Simulation summary

According to DFT (r2SCAN), a F_O-Y_Hf pair in ferroelectric orthorhombic hafnium(IV) oxide has a lowest energy found relative to the nearest pair (charge 0, 3.26 Å apart) of 0.29 eV, a lowest energy found relative to the nearest pair (charge 0, 3.52 Å apart) of 0.25 eV, a lowest energy found relative to the nearest pair (charge 0, 4.02 Å apart) of 0.25 eV, a lowest energy found relative to the nearest pair (charge 0, 4.34 Å apart) of 0.17 eV, a lowest energy found relative to the nearest pair (charge 0, 4.46 Å apart) of 0.23 eV and a lowest energy found relative to the nearest pair (charge 0, 4.75 Å apart) of 0.24 eV.